Ru transport along the Σ11 (113)/[1-10] symmetric tilt grain boundary in face-centred cubic Ir | RPBE (remark: the same calculation in r2SCAN missed its lab check) | diffusion barrier of the Ru_IrV_Ir pair along [1-10] 1.21 eV | diffusion barrier of the Ru_IrV_Ir pair along [33-2] 2.36 eV